Within GGA-PBE, A15 Nb$_3$Sb is found to have a N(E) within ~0.4 eV of E$_F$ of 0.608 states/eV per atom.